CH$_{3}$CCCCH on the (110) surface of molybdenum
functional: rev-vdW-DF2
shortest C-Mo distance (adsorbate C, surface Mo): 2.19 Å
C-H bond length of the adsorbed species: 1.10 Å
longest C-C bond length in the adsorbate: 1.52 Å